Relaxed structures from a DFT study of Si on Hf's site near the interface of Hf0.5Zr0.5O2/SiO2 on Si(001)

They can include metastable forms and reference structures, such as a clean host or a free molecule. Learned potentials proposed many of the starting structures, and made any amorphous part.

A periodic cell (H4Hf16O130Si123Zr16, charge -1, net moment 1 μB), relaxed in r2SCAN:
289
Lattice="10.8885 0 0 0 10.8885 0 1.0861 -0.355 38.0228" pbc="T T T"
O 2.867 2.738 0.171
O 8.331 8.121 0.221
Si 4.048 3.864 0.276
Si 9.479 9.273 0.254
Si 1.605 1.738 0.426
Si 2.026 7.055 0.371
Si 4.125 9.399 0.427
Si 7.218 6.97 0.497
Si 7.529 1.805 0.562
Si 9.206 3.589 0.606
Si 0.265 8.159 1.541
Si 2.849 0.064 1.626
Si 8.511 0.032 1.714
Si 5.697 2.797 1.651
Si 3.054 5.475 1.723
Si 5.657 8.204 1.75
Si 8.333 5.393 1.806
Si 0.121 2.777 1.866
Si 4.298 1.395 2.983
Si 9.81 6.81 3.004
Si 1.551 9.542 3.008
Si 1.587 4.174 3.078
Si 4.364 6.817 3.138
Si 7.06 9.588 3.051
Si 9.804 1.308 3.204
Si 6.949 4.116 3.167
Si 5.658 0.046 4.394
Si 2.957 2.758 4.388
Si 2.938 8.206 4.401
Si 8.432 8.185 4.379
Si 0.282 -0.034 4.506
Si 8.373 2.723 4.455
Si 0.243 5.509 4.451
Si 5.673 5.485 4.546
Si 1.634 1.392 5.803
Si 7.007 1.382 5.801
Si 4.279 4.102 5.82
Si 9.761 4.112 5.79
Si 1.594 6.864 5.802
Si 7.086 6.857 5.82
Si 9.761 9.517 5.814
Si 4.313 9.564 5.778
Si 8.39 0.02 7.137
Si 2.983 0.043 7.18
Si 0.245 2.752 7.152
Si 5.668 2.754 7.161
Si 2.939 5.494 7.158
Si 8.425 5.474 7.183
Si 0.235 8.182 7.186
Si 5.693 8.216 7.157
Si 9.749 1.385 8.5
Si 1.591 4.138 8.521
Si 7.033 4.108 8.524
Si 4.325 6.836 8.515
Si 1.602 9.554 8.524
Si 7.055 9.574 8.533
Si 4.344 1.408 8.551
Si 9.774 6.832 8.566
Si 11.093 0.009 9.859
Si 5.722 0.057 9.903
Si 8.387 2.735 9.882
Si 2.987 2.812 9.873
Si 5.682 5.477 9.887
Si 11.132 5.471 9.92
Si 2.985 8.209 9.886
Si 8.402 8.209 9.909
Si 1.597 1.405 11.117
Si 9.725 4.107 11.237
Si 4.378 9.571 11.238
Si 7.064 1.391 11.32
Si 4.351 4.142 11.306
Si 1.622 6.852 11.255
Si 7.018 6.851 11.253
Si 9.746 9.568 11.302
Si 2.989 0.109 12.465
Si 11.11 2.685 12.488
Si 8.372 5.495 12.601
Si 11.152 8.209 12.622
Si 8.372 -0.003 12.733
Si 5.714 2.768 12.69
Si 3.009 5.559 12.651
Si 5.713 8.225 12.668
Si 1.587 4.076 13.764
Si 1.693 9.635 13.834
Si 4.322 1.349 13.97
Si 9.824 1.353 13.981
Si 9.768 6.844 13.957
Si 7.041 4.172 14.06
Si 4.286 6.983 14.1
Si 7.046 9.515 14.192
Si 2.679 2.551 15.129
Si 10.982 5.223 15.104
Si 8.758 3.016 15.207
Si 0.586 0.217 15.259
Si 3.325 8.842 15.319
Si 5.153 10.452 15.287
Si 5.882 5.823 15.352
Si 8.293 7.879 15.498
O 1.603 1.433 15.632
O 9.884 4.124 15.692
O 7.108 6.803 15.819
H 0.893 5.861 16.172
O 8.18 2.243 16.518
O 3.112 3.29 16.503
H 5.44 0.009 16.68
O 5.092 5.487 16.733
O 11.285 10.351 16.704
O 2.582 8.787 16.813
O 9.002 8.16 16.954
Si 1.365 9.463 17.689
O 6.475 3.643 17.854
Si 7.848 2.795 18.01
Si 2.606 3.411 18.044
O 10.105 5.972 17.962
O 1.075 3.993 18.081
Si 5.307 4.727 18.142
Si 9.857 7.556 18.218
O 11.293 8.31 18.293
O 9.218 3.55 18.481
O 3.825 4.294 18.667
Si 10.515 4.546 18.651
O 2.704 1.969 18.756
O 7.418 1.578 18.94
O 2.026 10.337 18.894
O 5.938 5.65 19.302
O 9.041 7.761 19.62
Si 2.046 0.865 19.722
O 11.393 1.317 19.933
O 6.612 10.152 19.926
Si 7.459 0.622 20.236
O 10.721 4.801 20.213
O 9.051 0.294 20.421
Si 6.33 5.224 20.83
Si 10.297 1.059 21.074
O 7.782 4.569 21.052
O 2.811 0.776 21.152
Si 9.212 8.004 21.229
Hf 6.02 8.828 21.264
O 5.221 4.164 21.399
O 6.324 6.691 21.536
O 7.001 1.353 21.587
O 3.4 5.944 21.621
O 10.407 8.944 21.578
Zr 9.676 4.494 21.826
O 9.962 2.436 21.914
O 2.583 3.476 22.039
O 4.172 8.39 21.978
O 7.874 8.598 21.997
Si 3.814 4.462 22.129
O 9.32 6.608 22.086
O 1.631 7.818 22.168
O 10.914 0.272 22.343
Si 3.086 7.288 22.419
O 5.61 10.206 22.568
Si 2.883 0.932 22.796
O 11.247 4.849 23.129
Zr 0.698 9.279 23.146
O 2.624 10.232 23.281
O 4.331 1.552 23.383
Zr 7.548 6.664 23.371
Hf 6.468 0.96 23.461
O 1.679 1.756 23.565
O 3.833 4.595 23.809
O 6.41 5.05 23.809
O 8.817 4.852 23.92
Hf 10.397 1.519 23.959
O 8.391 1.815 24.048
Hf 1.843 3.815 24.036
O 3.35 7.236 24.081
O 5.875 7.615 24.145
Zr 4.52 9.279 24.192
Zr 10.418 6.022 24.735
O 11.475 7.857 24.68
O 8.73 7.453 24.821
O 6.329 10.134 24.846
O 10.73 10.627 24.779
Zr 7.396 3.556 24.936
Hf 4.994 5.917 25.013
O 11.022 3.015 25.175
O 3.891 0.129 25.352
O 1.384 5.47 25.411
O 6.444 1.59 25.564
Zr 4.43 2.161 25.659
O 2.627 3.02 25.84
O 5.508 3.999 25.949
Hf 2.135 7.292 26.058
O 3.704 8.678 26.131
O 6.689 6.258 26.347
O 8.703 9.71 26.522
O 3.717 5.983 26.552
O 9.791 5.969 26.635
Zr 6.94 10.627 26.694
Hf 8.304 7.546 26.821
Hf 10.588 10.434 26.827
O 1.503 0.769 26.937
O 7.9 3.643 26.928
O 9.946 1.456 27.047
O 1.276 9.094 26.958
Hf 0.937 2.713 27.122
Zr 3.065 10.412 27.072
O 4.536 1.127 27.487
O 6.565 8.808 27.587
Zr 6.495 4.884 27.891
O 1.827 6.813 28.092
O 9.933 7.874 28.121
O 7.253 1.09 28.205
O 10.375 3.879 28.21
Hf 8.844 2.472 28.388
O 2.238 3.711 28.356
O 4.875 3.75 28.581
Zr 3.36 5.449 28.551
O 8.023 6.117 28.586
Hf 9.957 5.816 28.796
O 5.175 6.451 28.887
O 10.592 10.309 28.914
O 2.735 9.621 29.047
Zr 11.675 8.466 29.064
Zr 5.556 1.885 29.193
O 7.278 3.427 29.446
Hf 5.785 8.336 29.416
O 0.89 1.833 29.453
O 5.358 10.438 29.627
O 3.724 1.476 30.039
O 11.041 6.878 30.217
O 9.209 1.829 30.313
Hf 2.332 2.929 30.257
O 2.837 5.074 30.444
O 7.381 8.187 30.444
Hf 3.621 10.336 30.625
Zr 10.849 0.462 30.655
O 9.54 4.616 30.8
O 4.483 8.476 31.014
O 11.706 9.321 30.989
O 5.826 2.485 31.318
Zr 7.891 3.202 31.441
O 1.937 0.802 31.709
O 1.035 3.632 31.735
Si 10.563 4.458 32.027
Si 7.693 8.393 32.012
O 3.483 3.348 32.153
O 7.087 4.925 32.162
Hf 11.134 7.817 32.217
O 2.391 7.189 32.331
O 9.148 7.831 32.31
O 9.863 0.113 32.406
O 7.447 9.943 32.39
Zr 2.493 5.146 32.54
Si 4.817 2.571 32.587
O 7.77 1.697 32.74
O 11.207 5.768 32.713
O 3.213 9.806 32.807
O 6.503 7.579 32.856
Si 8.38 0.237 33.018
O 4.25 1.096 33.005
Hf 4.064 7.922 33.019
Si 2.738 0.442 33.089
O 4.738 5.921 33.052
O 9.762 3.561 33.159
Si 6.386 5.926 33.18
O 5.425 3.296 33.928
O 11.203 8.684 34.017
O 1.932 0.751 34.427
O 2.421 5.2 34.523
O 8.221 0.047 34.647
O 7.193 5.821 34.605
Si 9.981 3.42 34.804
O 3.419 7.619 34.907
O 11.504 2.863 35.175
O 3.479 2.538 35.443
O 8.792 2.494 35.359
O 9.641 4.891 35.381
O 9.268 7.45 35.354
Si 10.765 8.126 35.448
Si 1.954 1.94 35.532
Si 5.105 2.797 35.453
Si 2.451 6.462 35.528
Si 7.801 1.237 35.65
O 6.191 1.576 35.641
Si 8.493 6.043 35.559
O 11.835 6.985 35.865
O 5.435 3.816 36.697
O 10.808 9.23 36.684
O 1.87 1.267 37.015
O 2.898 5.899 36.999
O 7.881 5.989 37.073
O 8.157 0.783 37.159
H 5.862 9.62 37.244
H 10.793 3.67 37.31
O 4.129 7.91 37.978

A periodic cell (H4Hf16O130Si123Zr16), relaxed in r2SCAN:
289
Lattice="10.8885 0 0 0 10.8885 0 1.0861 -0.355 38.0228" pbc="T T T"
O 2.867 2.728 0.148
O 8.329 8.11 0.209
Si 4.043 3.857 0.296
Si 9.475 9.263 0.274
Si 1.607 1.728 0.423
Si 2.017 7.038 0.388
Si 4.115 9.378 0.418
Si 7.22 6.96 0.508
Si 7.526 1.797 0.571
Si 9.2 3.577 0.605
Si 2.844 0.048 1.616
Si 0.258 8.145 1.551
Si 8.5 0.021 1.72
Si 5.691 2.783 1.655
Si 3.045 5.461 1.736
Si 5.648 8.191 1.745
Si 8.332 5.381 1.808
Si 0.118 2.764 1.857
Si 4.288 1.379 2.978
Si 9.802 6.795 3.007
Si 1.546 9.532 3.005
Si 7.048 9.574 3.049
Si 1.575 4.157 3.081
Si 4.359 6.807 3.138
Si 9.799 1.298 3.2
Si 6.943 4.104 3.165
Si 5.646 0.031 4.388
Si 2.947 2.74 4.383
Si 8.365 2.71 4.447
Si 2.929 8.194 4.394
Si 8.42 8.171 4.375
Si 0.232 5.494 4.45
Si 5.664 5.471 4.541
Si 0.274 10.841 4.499
Si 1.623 1.377 5.796
Si 6.997 1.37 5.788
Si 4.269 4.086 5.809
Si 9.748 4.098 5.783
Si 7.075 6.843 5.813
Si 1.584 6.852 5.792
Si 9.75 9.504 5.802
Si 4.301 9.551 5.771
Si 8.378 0.007 7.119
Si 0.231 2.737 7.138
Si 5.656 2.738 7.149
Si 2.927 5.479 7.142
Si 5.678 8.2 7.144
Si 2.968 0.026 7.17
Si 8.411 5.459 7.173
Si 0.222 8.169 7.173
Si 4.329 1.392 8.535
Si 9.734 1.37 8.483
Si 1.577 4.125 8.5
Si 7.019 4.093 8.511
Si 4.309 6.82 8.499
Si 9.76 6.819 8.549
Si 1.587 9.538 8.512
Si 7.04 9.562 8.51
Si 11.076 -0.004 9.84
Si 2.97 2.799 9.849
Si 5.705 0.036 9.881
Si 8.371 2.717 9.865
Si 5.664 5.46 9.868
Si 11.118 5.455 9.896
Si 2.967 8.188 9.871
Si 8.383 8.198 9.882
Si 1.582 1.394 11.092
Si 9.713 4.093 11.211
Si 1.604 6.828 11.237
Si 6.998 6.843 11.221
Si 4.362 9.55 11.216
Si 7.04 1.372 11.295
Si 4.329 4.126 11.284
Si 9.725 9.554 11.275
Si 2.977 0.098 12.431
Si 11.1 2.675 12.465
Si 2.987 5.532 12.637
Si 8.355 5.489 12.555
Si 5.688 8.197 12.649
Si 11.129 8.191 12.588
Si 8.347 -0.021 12.703
Si 5.687 2.747 12.661
Si 1.576 4.049 13.767
Si 1.672 9.621 13.782
Si 9.794 1.349 13.937
Si 9.743 6.829 13.922
Si 4.298 1.331 13.95
Si 7.016 4.172 13.999
Si 4.258 6.954 14.088
Si 7.019 9.499 14.16
Si 2.652 2.505 15.135
Si 8.731 3.032 15.139
Si 10.961 5.217 15.072
Si 0.544 0.194 15.193
Si 5.855 5.784 15.334
Si 3.298 8.831 15.273
Si 5.13 10.431 15.258
Si 8.248 7.854 15.448
O 1.57 1.385 15.632
O 9.862 4.116 15.663
O 7.069 6.778 15.795
H 0.864 5.865 16.142
O 8.1 2.292 16.444
O 3.106 3.196 16.534
O 11.185 10.28 16.607
H 5.412 -0.021 16.655
O 5.111 5.392 16.731
O 2.546 8.788 16.766
O 8.951 8.127 16.914
Si 1.282 9.422 17.592
O 10.046 5.908 17.897
Si 7.834 2.756 17.963
O 6.44 3.571 18.001
O 1.048 3.985 18.039
Si 2.57 3.377 18.053
Si 9.825 7.495 18.135
Si 5.284 4.689 18.171
O 11.264 8.23 18.202
O 9.198 3.496 18.47
Si 10.483 4.506 18.599
O 3.796 4.252 18.686
O 7.509 1.436 18.799
O 2.555 1.969 18.838
O 1.853 10.336 18.808
O 5.901 5.664 19.308
O 9.049 7.674 19.567
Si 1.81 0.82 19.674
O 11.149 1.27 19.906
O 6.466 10.202 19.953
Si 7.317 0.677 20.191
O 10.702 4.777 20.168
O 8.83 0.31 20.67
Si 6.333 5.315 20.838
O 2.467 0.635 21.14
Si 10.147 1.077 21.143
O 7.804 4.711 21.096
Si 9.312 7.996 21.135
Hf 6.063 8.862 21.316
O 6.722 1.573 21.398
O 10.476 9.018 21.376
O 5.249 4.281 21.487
O 6.284 6.789 21.536
O 3.533 6.188 21.675
Zr 9.71 4.571 21.812
O 7.978 8.55 21.91
O 9.879 2.484 21.977
O 2.671 3.644 22.098
O 9.483 6.679 22.125
O 4.175 8.723 22.085
Si 3.862 4.684 22.201
O 1.634 7.902 22.188
O 10.77 0.313 22.43
Si 3.129 7.519 22.472
Si 2.695 0.795 22.747
O 6.192 10.064 22.83
O 4.304 0.819 23
Zr 11.428 9.276 23.132
O 11.259 4.843 23.167
Hf 6.415 1.106 23.283
Zr 7.604 6.844 23.368
O 2.364 10.201 23.442
O 1.668 1.828 23.523
O 6.397 5.27 23.808
O 3.833 4.832 23.872
O 8.807 4.944 23.939
Hf 10.316 1.616 24.012
Hf 1.914 3.87 24.04
O 8.248 1.962 24.129
O 3.381 7.447 24.119
O 5.961 7.843 24.22
Zr 4.484 9.698 24.174
O 5.741 2.507 24.538
O 11.449 7.904 24.687
O 10.601 -0.167 24.834
Zr 10.455 6.049 24.755
O 8.804 7.532 24.835
Zr 7.345 3.806 24.941
Hf 5.031 6.18 25.036
O 6.14 -0.165 25.154
O 11.056 3.087 25.201
O 3.656 0.585 25.416
O 1.445 5.579 25.424
O 2.676 3.138 25.896
Hf 2.15 7.445 26.005
O 3.736 8.944 26.047
O 5.513 4.318 26.068
Zr 4.481 2.436 26.166
O 6.812 6.287 26.347
O 3.763 6.262 26.599
O 8.621 9.715 26.649
O 9.828 6.002 26.657
Hf 8.361 7.56 26.845
O 7.863 3.594 26.884
Hf 10.507 10.494 26.86
O 1.442 0.862 27.034
O 1.25 9.175 26.953
Zr 3.027 10.537 27.05
Zr 6.751 10.479 27.002
O 9.936 1.535 27.057
Hf 0.904 2.78 27.128
O 4.869 0.802 27.532
O 6.522 8.621 27.684
Zr 6.488 4.891 27.903
O 1.785 6.873 28.082
O 7.37 1.069 28.226
O 4.948 3.347 28.234
O 10.386 3.932 28.227
O 9.941 7.901 28.184
Hf 8.872 2.527 28.428
O 2.279 3.728 28.364
Zr 3.232 5.525 28.505
O 8.045 6.094 28.604
Hf 9.98 5.864 28.848
O 5.171 6.267 28.944
O 2.752 9.655 29.041
O 10.576 10.361 28.954
Zr 11.676 8.537 29.093
Zr 5.684 1.77 29.309
O 0.884 1.9 29.509
O 7.262 3.438 29.462
Hf 5.777 8.175 29.526
O 5.471 10.356 29.732
O 3.762 1.442 29.973
O 11.093 6.92 30.246
O 9.212 1.875 30.339
Hf 2.379 2.923 30.283
O 2.919 5.068 30.422
O 7.385 8.08 30.517
Hf 3.656 10.311 30.626
Zr 10.871 0.501 30.697
O 9.566 4.656 30.805
O 4.427 8.397 31.009
O 11.724 9.365 31.019
O 5.837 2.52 31.341
Zr 7.92 3.244 31.485
O 1.998 0.834 31.699
O 1.069 3.676 31.729
Si 10.589 4.485 32.036
Si 7.717 8.386 32.069
O 3.5 3.347 32.165
O 7.096 4.969 32.163
Hf 11.165 7.844 32.257
O 9.881 0.162 32.433
O 2.402 7.203 32.368
O 9.177 7.84 32.354
O 7.483 9.956 32.358
Si 4.839 2.594 32.626
Zr 2.518 5.164 32.555
O 7.767 1.711 32.734
O 11.227 5.789 32.73
O 3.257 9.822 32.792
O 6.51 7.609 32.926
Si 8.386 0.255 33.027
O 4.298 1.106 33.016
Si 2.783 0.461 33.09
O 9.771 3.569 33.14
O 4.747 5.937 33.061
Hf 4.069 7.931 33.084
Si 6.394 5.942 33.213
O 5.443 3.331 33.951
O 11.219 8.708 34.044
O 1.956 0.755 34.412
O 2.44 5.197 34.521
O 8.199 0.048 34.642
O 7.203 5.809 34.621
Si 9.991 3.417 34.801
O 3.415 7.609 34.935
O 11.515 2.86 35.147
O 8.797 2.487 35.33
O 9.272 7.451 35.348
O 3.486 2.55 35.425
O 9.654 4.89 35.364
Si 1.965 1.941 35.53
Si 5.11 2.815 35.478
Si 10.766 8.13 35.469
O 6.192 1.588 35.639
Si 8.508 6.039 35.575
Si 2.443 6.444 35.554
Si 7.799 1.24 35.658
O 11.825 6.966 35.851
O 5.437 3.831 36.714
O 10.818 9.224 36.7
O 1.876 1.263 37.001
O 2.88 5.874 37.013
O 7.896 5.972 37.079
O 8.165 0.784 37.154
H 5.847 9.592 37.227
H 10.772 3.646 37.299
O 4.119 7.886 37.967

A periodic cell (H4Hf16O130Si123Zr16), relaxed in r2SCAN:
289
Lattice="10.8885 0 0 0 10.8885 0 1.0861 -0.355 38.0228" pbc="T T T"
O 2.86 2.748 0.124
O 8.322 8.122 0.194
Si 4.036 3.878 0.266
Si 9.466 9.277 0.263
Si 1.604 1.743 0.401
Si 2.018 7.062 0.378
Si 4.116 9.402 0.408
Si 7.212 6.972 0.493
Si 7.517 1.813 0.569
Si 9.195 3.594 0.591
Si 0.257 8.168 1.54
Si 2.845 0.072 1.606
Si 5.685 2.812 1.642
Si 8.501 0.039 1.713
Si 3.048 5.482 1.72
Si 5.649 8.212 1.733
Si 0.119 2.784 1.838
Si 8.331 5.4 1.796
Si 4.288 1.406 2.968
Si 9.803 6.817 2.997
Si 1.547 9.556 2.995
Si 7.049 9.594 3.041
Si 1.576 4.179 3.064
Si 4.361 6.829 3.127
Si 9.803 1.32 3.188
Si 6.942 4.128 3.156
Si 5.651 0.059 4.378
Si 8.37 2.735 4.437
Si 2.949 2.768 4.374
Si 0.237 5.518 4.438
Si 2.934 8.22 4.385
Si 8.424 8.196 4.367
Si 0.279 -0.02 4.492
Si 5.669 5.5 4.535
Si 1.629 1.406 5.79
Si 7.003 1.395 5.781
Si 4.272 4.116 5.803
Si 9.755 4.124 5.774
Si 1.59 6.877 5.782
Si 7.08 6.872 5.808
Si 9.755 9.531 5.796
Si 4.307 9.579 5.762
Si 8.386 0.036 7.117
Si 0.239 2.768 7.135
Si 5.665 2.77 7.139
Si 2.934 5.51 7.14
Si 5.688 8.234 7.14
Si 2.979 0.058 7.162
Si 8.421 5.488 7.165
Si 0.232 8.197 7.165
Si 4.34 1.427 8.528
Si 9.744 1.401 8.481
Si 7.029 4.124 8.503
Si 1.584 4.157 8.502
Si 9.772 6.847 8.543
Si 4.319 6.855 8.495
Si 1.598 9.57 8.502
Si 7.05 9.595 8.514
Si 11.092 0.026 9.835
Si 2.983 2.832 9.848
Si 5.719 0.082 9.881
Si 8.383 2.752 9.862
Si 5.678 5.495 9.861
Si 11.125 5.489 9.902
Si 2.982 8.23 9.866
Si 8.402 8.228 9.88
Si 1.594 1.425 11.09
Si 9.716 4.123 11.221
Si 1.617 6.873 11.231
Si 7.018 6.872 11.219
Si 4.374 9.599 11.212
Si 7.059 1.416 11.303
Si 4.347 4.163 11.279
Si 9.746 9.585 11.274
Si 2.986 0.138 12.442
Si 11.11 2.701 12.464
Si 8.356 5.516 12.577
Si 3.006 5.58 12.62
Si 11.149 8.228 12.6
Si 5.721 8.252 12.626
Si 8.376 0.016 12.7
Si 5.709 2.799 12.67
Si 1.589 4.094 13.737
Si 1.69 9.659 13.808
Si 4.32 1.381 13.949
Si 9.763 6.854 13.927
Si 9.822 1.367 13.956
Si 4.288 7.018 14.045
Si 7.016 4.214 14.051
Si 7.056 9.536 14.155
Si 2.674 2.576 15.114
Si 10.976 5.231 15.071
Si 0.589 0.236 15.24
Si 8.744 3.039 15.156
Si 5.169 10.48 15.244
Si 5.851 5.886 15.347
Si 3.352 8.876 15.26
Si 8.293 7.895 15.46
O 1.596 1.46 15.613
O 9.882 4.125 15.67
O 7.098 6.839 15.822
H 0.897 5.865 16.135
O 8.136 2.273 16.468
O 3.083 3.31 16.505
H 5.446 0.021 16.645
O 4.994 5.649 16.728
O 11.319 10.369 16.696
O 2.65 8.827 16.774
O 9.038 8.174 16.911
Si 1.422 9.471 17.641
O 6.511 3.892 17.694
Si 7.766 2.9 17.909
O 10.098 5.944 17.881
Si 2.578 3.437 18.04
O 1.054 4.041 18.11
Si 5.275 4.856 18.107
Si 9.934 7.537 18.117
O 11.378 8.265 18.195
O 9.169 3.535 18.463
Si 10.464 4.541 18.617
O 3.837 4.293 18.656
O 7.088 1.77 18.829
O 2.529 1.999 18.758
O 2.059 10.327 18.879
O 5.918 5.751 19.299
O 9.207 7.698 19.571
Si 2.052 0.826 19.745
O 6.554 10.275 19.903
O 8.945 0.608 20.082
Si 7.33 0.795 20.069
O 10.578 4.793 20.204
O 11.424 1.045 20.25
Si 6.278 5.375 20.843
O 2.984 0.891 21.071
Si 10.093 1.005 21.118
O 7.641 4.554 21.133
Si 9.494 7.877 21.156
Hf 6.368 8.946 21.337
O 4.959 4.605 21.401
O 6.937 1.459 21.492
O 6.481 6.853 21.528
O 10.871 8.567 21.51
O 3.1 6.512 21.703
Zr 9.587 4.475 21.83
O 8.259 8.659 21.84
O 10 2.41 22.007
O 2.307 4.011 21.969
Si 3.554 4.97 22.09
O 9.363 6.541 22.114
O 4.617 8.596 22.239
O 9.935 0.036 22.42
Si 3.253 7.824 22.595
O 2.276 9.067 22.573
Si 2.962 0.966 22.712
O 4.444 0.286 23.041
O 6.567 9.894 23.048
O 1.439 0.523 23.167
O 11.075 4.809 23.236
Zr 11.359 9.502 23.219
Hf 6.642 0.962 23.348
Zr 7.576 6.778 23.441
O 3.108 2.309 23.64
O 6.301 5.241 23.739
O 3.706 5.011 23.762
Hf 10.212 1.466 23.999
Hf 1.864 3.99 24.046
O 8.702 4.984 24.014
O 8.274 1.94 24.238
O 5.772 2.511 24.212
O 3.46 7.55 24.23
Zr 4.763 9.526 24.353
O 6.022 7.766 24.475
O 11.556 7.941 24.591
Zr 10.435 6.142 24.712
O 8.838 7.602 24.817
O 10.49 10.609 24.89
O 11.231 2.82 25.035
Zr 7.239 3.81 24.969
Hf 4.983 6.063 25.063
O 6.149 -0.125 25.326
O 3.466 0.193 25.318
O 1.419 5.614 25.375
Zr 4.208 2.187 25.496
O 2.629 3.246 25.966
O 5.407 4.119 26.033
Hf 2.176 7.458 26.08
O 6.906 6.048 26.225
O 3.857 8.844 26.369
O 9.836 5.968 26.61
O 3.727 6.158 26.608
Hf 8.348 7.543 26.82
O 8.55 9.752 26.772
O 7.786 3.482 26.903
Hf 10.485 10.447 26.927
O 9.936 1.5 27.028
O 1.25 9.147 26.982
O 1.485 0.806 27.101
Hf 0.921 2.703 27.111
Zr 6.649 10.415 27.218
Zr 3.13 10.506 27.226
O 4.726 1.161 27.323
O 6.596 8.418 27.606
Zr 6.486 4.871 27.894
O 1.777 6.829 28.102
O 9.923 7.864 28.122
O 10.348 3.871 28.176
O 7.259 1.053 28.351
Hf 8.852 2.467 28.416
O 2.18 3.657 28.424
Zr 3.251 5.396 28.518
O 4.814 3.737 28.557
O 8.033 6.078 28.578
Hf 9.968 5.803 28.797
O 5.146 6.274 28.925
O 10.485 10.315 28.982
Zr 5.549 2.029 29.141
Zr 11.608 8.469 29.116
O 5.168 10.113 29.052
O 2.514 9.68 29.177
O 7.265 3.467 29.422
Hf 5.76 8.1 29.43
O 11.712 1.836 29.551
O 3.783 1.389 29.939
O 11.014 6.857 30.234
O 9.155 1.833 30.341
Hf 2.322 2.858 30.308
O 2.835 5.043 30.438
O 7.374 8.171 30.455
Hf 3.636 10.291 30.586
Zr 10.81 0.443 30.723
O 9.558 4.591 30.779
O 4.529 8.5 31.01
O 11.563 9.309 31.054
O 5.814 2.505 31.28
Zr 7.887 3.205 31.463
O 2.005 0.782 31.657
O 1.044 3.603 31.764
Si 10.564 4.429 32.024
Si 7.673 8.394 32.023
O 7.081 4.948 32.138
O 3.485 3.308 32.151
O 2.395 7.179 32.317
Hf 11.094 7.785 32.271
O 9.113 7.813 32.351
O 7.44 9.959 32.351
O 9.836 0.189 32.48
Zr 2.501 5.132 32.546
Si 4.839 2.562 32.587
O 11.207 5.735 32.716
O 7.695 1.705 32.752
O 3.222 9.791 32.757
O 6.472 7.591 32.867
Si 8.331 0.256 33.044
O 4.304 1.064 32.969
O 4.729 5.912 33.039
Si 2.782 0.433 33.063
O 9.726 3.539 33.133
Hf 4.049 7.906 33.056
Si 6.38 5.927 33.181
O 5.433 3.301 33.917
O 11.195 8.684 34.034
O 1.953 0.756 34.377
O 2.423 5.203 34.517
O 7.185 5.817 34.596
O 8.14 0.031 34.656
Si 9.961 3.398 34.791
O 3.401 7.613 34.91
O 11.49 2.845 35.129
O 8.773 2.467 35.333
O 9.624 4.875 35.348
O 9.261 7.439 35.344
O 3.466 2.557 35.393
Si 1.95 1.938 35.504
Si 5.09 2.818 35.454
Si 2.434 6.451 35.545
Si 10.75 8.124 35.469
O 6.16 1.587 35.648
Si 8.486 6.033 35.56
Si 7.764 1.232 35.668
O 11.818 6.97 35.857
O 5.418 3.848 36.679
O 10.804 9.233 36.685
O 1.875 1.262 36.977
O 2.887 5.894 37.004
O 7.878 5.977 37.067
O 8.136 0.784 37.165
H 5.847 9.615 37.217
H 10.764 3.664 37.283
O 4.117 7.912 37.956
